DFT results

HSE06 run on Ga2S2Te (space group I4_1md), bromine replacing tellurium (Br_Te), 1/6 substitution finished: calculated widest gap near the Fermi level = 1.584 eV, calculated gap between filled and empty levels = 0.438 eV, net spin moment of the cell = 1 μB, largest spin moment on one atom = 0.139 μB
LDA run on SbPbF7 (space group P-1), tin replacing lead (Sn_Pb), 1/4 substitution finished: calculated widest gap near the Fermi level = 3.034 eV, calculated gap between filled and empty levels = 3.034 eV